{"compound": "tetragonal Si2W", "system": "under biaxial strain of -2% in the (001) plane", "method": "DFT (PBEsol)", "DOS within ~0.2 eV of EF [states/eV per atom]": 0.094, "energy difference ΔE with respect to the unstrained lattice [meV atom⁻¹]": 19.17, "direction-averaged in-plane stress σip (positive for tension) [GPa]": -11.69}
{"compound": "AlAs2Ga2N", "space_group": "P3m1, trigonal", "system": "under biaxial strain of +1.5% in the (0001) plane", "method": "PBEsol+D3(BJ)", "DOS within ~0.2 eV of EF [states/eV per atom]": 0.102}
{"compound": "ordered HfVSi1.5Ge0.5", "space_group": "Pm, monoclinic", "system": "at the lattice parameters of Ti2V2Si3Ge", "method": "DFT (PBEsol)", "DOS within ~0.2 eV of EF [states/eV per atom]": 0.525}
{"compound": "OSeV", "space_group": "Cmmm, orthorhombic", "method": "DFT (r2SCAN)", "DOS within ~0.2 eV of EF [states/eV per atom]": 0.308, "near-EF spin polarization [%]": 81.62, "maximum spin magnetic moment on a single atom [μ_B]": 1.537}
{"compound": "ordered InP0.25As0.25Sb0.5", "space_group": "R3m, rhombohedral", "system": "+2% biaxial strain in (0001), no Poisson relaxation", "method": "DFT (PBE)", "remark": "doubtful", "DOS within ~0.2 eV of EF [states/eV per atom]": 0.056}
{"compound": "CaNaO2 (calcium sodium oxide)", "space_group": "P4/mmm, tetragonal", "method": "DFT (r2SCAN)", "DOS within ~0.2 eV of EF [states/eV per atom]": 1.608, "mean Fermi velocity ⟨vF⟩ [10⁵ m/s]": 0.992}
{"compound": "VNbS4 (vanadium niobium sulfide)", "space_group": "Cmmm, orthorhombic", "system": "under 2 GPa pressure", "method": "DFT (PBEsol)", "DOS within ~0.2 eV of EF [states/eV per atom]": 0.636}
{"compound": "Mn2SeTe", "space_group": "P-6m2", "method": "BLYP", "remark": "doubtful", "DOS within ~0.2 eV of EF [states/eV per atom]": 0.110}
{"compound": "NbW3", "space_group": "Cmmm", "system": "+1.5% biaxial strain in the (001) plane", "method": "PW91", "DOS within ~0.2 eV of EF [states/eV per atom]": 0.418, "energy difference ΔE with respect to the unstrained lattice [meV atom⁻¹]": 10.06, "direction-averaged in-plane stress σip (positive for tension) [GPa]": 6.246}
{"compound": "CSi", "space_group": "P3m1, trigonal", "method": "DFT (PBE)", "DOS within ~0.2 eV of EF [states/eV per atom]": 0.206}
{"compound": "INbP", "space_group": "P-6m2, hexagonal", "system": "under biaxial strain of +0.5% in the (0001) plane", "method": "PBE+D3(BJ)", "DOS within ~0.2 eV of EF [states/eV per atom]": 1.008, "energy difference ΔE with respect to the unstrained lattice [meV atom⁻¹]": 0.451, "direction-averaged in-plane stress σip (positive for tension) [GPa]": 0.350}
{"compound": "Th-Ir compound ThIr2", "space_group": "Fd-3m, cubic", "method": "r2SCAN+rVV10", "DOS within ~0.2 eV of EF [states/eV per atom]": 0.902}
{"compound": "TiWCN", "space_group": "R3m", "method": "PW91", "DOS within ~0.2 eV of EF [states/eV per atom]": 0.336, "mean Fermi velocity ⟨vF⟩ [10⁵ m/s]": 6.104}
{"compound": "Co-Ag-Zn compound CoAgZn2", "space_group": "P4/mmm, tetragonal", "system": "under biaxial strain of +1% in the (001) plane", "method": "DFT (PBE)", "remark": "doubtful", "DOS within ~0.2 eV of EF [states/eV per atom]": 0.479}
{"compound": "VS2 (vanadium sulfide)", "system": "atomically thin sheet, at the lattice parameters of WS2", "method": "WC", "DOS within ~0.2 eV of EF [states/eV per atom]": 0.499, "near-EF spin polarization [%]": -14.91, "maximum spin magnetic moment on a single atom [μ_B]": 0.718}
{"compound": "Lu", "space_group": "P6_3/mmc, hexagonal", "method": "DFT (PBEsol)", "DOS within ~0.2 eV of EF [states/eV per atom]": 1.638, "mean Fermi velocity ⟨vF⟩ [10⁵ m/s]": 3.047, "direction-averaged Drude plasma frequency [eV]": 4.370, "basal-plane Drude plasma energy ħω_p [eV]": 3.703, "intraband plasma energy for polarisation parallel to the c axis [eV]": 5.465, "ρ0λ averaged over transport directions [10⁻¹⁶ Ω m²]": 9.455}
{"compound": "TaMo2N3 (tantalum molybdenum nitride)", "space_group": "P-3m1, trigonal", "method": "SCAN", "DOS within ~0.2 eV of EF [states/eV per atom]": 0.549}
{"compound": "NaFeAs (sodium iron arsenide)", "space_group": "P4/nmm, tetragonal", "system": "under biaxial strain of +1.2% in the (001) plane", "method": "MS2", "DOS within ~0.2 eV of EF [states/eV per atom]": 0.461}
{"compound": "GeNiPtSi", "space_group": "Pmn2_1, orthorhombic", "system": "at the lattice parameters of PtPdGeSi", "method": "DFT (LDA)", "DOS within ~0.2 eV of EF [states/eV per atom]": 0.300}
{"compound": "Ta3Ti2C5", "space_group": "C2/m", "method": "WC", "DOS within ~0.2 eV of EF [states/eV per atom]": 0.302}
{"compound": "ordered Hf0.75Zr0.25N", "space_group": "C2/m, monoclinic", "method": "DFT (r2SCAN)", "DOS within ~0.2 eV of EF [states/eV per atom]": 0.302}
{"compound": "WGeSi", "space_group": "I4mm", "system": "+1.5% biaxial strain in the (001) plane", "method": "DFT (PBE)", "DOS within ~0.2 eV of EF [states/eV per atom]": 0.162, "mean Fermi velocity ⟨vF⟩ [10⁵ m/s]": 4.613, "energy difference ΔE with respect to the unstrained lattice [meV atom⁻¹]": 8.659, "direction-averaged in-plane stress σip (positive for tension) [GPa]": 6.189}
{"compound": "A15 SiV3", "system": "+1% biaxial strain in (111), no Poisson relaxation", "method": "revTPSS", "DOS within ~0.2 eV of EF [states/eV per atom]": 1.518}
{"compound": "ordered Zr0.5Ti0.5Se2", "space_group": "P2/m, monoclinic", "system": "under biaxial strain of +1.2% in the (100) plane", "method": "PBE+D3(BJ)", "DOS within ~0.2 eV of EF [states/eV per atom]": 0.197, "energy difference ΔE with respect to the unstrained lattice [meV atom⁻¹]": 2.334, "direction-averaged in-plane stress σip (positive for tension) [GPa]": 1.482}